First-principles data

Q: What does r²SCAN give for a substitutional vanadium impurity at the Hf site in ordered Hf1.5Zr0.5C (R-3m, rhombohedral) (site fraction 1/12)?
A: The cell parameter a is 6.551 Å, the c is 15.73 Å, the mean dopant–neighbour distance over the 3 closest atoms is 2.067 Å and the lattice volume change on a per-atom basis is -1.936 %.

Q: What does r²SCAN give for CoCuAl intermetallic (F-43m, cubic)?
A: The cell parameter a is 5.480 Å.

Q: What does r²SCAN give for a substitutional P impurity at the Se site in ordered YTe0.5Se0.5 (P63/mmc, hexagonal) (site fraction 1/8)?
A: The cell parameter a is 4.142 Å, the c is 14.22 Å, the mean dopant–neighbour distance over the 6 closest atoms is 2.740 Å and the lattice volume change on a per-atom basis is -0.229 %.

Q: What does r²SCAN give for LaPdAuSn2 intermetallic (P21/m, monoclinic)?
A: The cell parameter a is 4.683 Å, the unit-cell edge length b is 4.663 Å, the c is 10.74 Å, the theoretical density is 9.628 g/cc, the average nearest-neighbor distance is 2.799 Å and the angle β between the conventional lattice vectors a and c is 90.82 degrees.

Task: estimate the r²SCAN result for Zn substituting for Ge in Nb2BGe (P63/mmc) (1 in 8).
Answer: cell parameter a 3.251 Å, c 13.02 Å, mean dopant–neighbour distance over the 6 closest atoms 2.765 Å and lattice volume change on a per-atom basis 0.083 %

Task: estimate the r²SCAN result for a substitutional Mn impurity at the Ru site (site 3 of 4) in barium ruthenium oxide (Ba2Ru7O18) (P-1, triclinic) (site fraction 1/7) (remark: doubtful).
Answer: cell parameter a 6.732 Å, unit-cell edge length b 7.105 Å, c 7.471 Å, mean dopant–neighbour distance over the 6 closest atoms 1.923 Å and lattice volume change on a per-atom basis -1.379 %

Task: estimate the r²SCAN result for ordered In0.375Ga0.625Sb (P-4m2, tetragonal).
Answer: cell parameter a 8.884 Å and c 6.303 Å

Q: What does r²SCAN give for a substitutional Ca impurity at the Mg site (site 1 of 2) in magnesium tungsten molybdenum oxide (Mg2WMoO6) (R3, rhombohedral) (site fraction 1/8)?
A: The cell parameter a is 5.222 Å, the c is 14.11 Å, the mean dopant–neighbour distance over the 6 closest atoms is 2.324 Å and the lattice volume change on a per-atom basis is 1.891 %.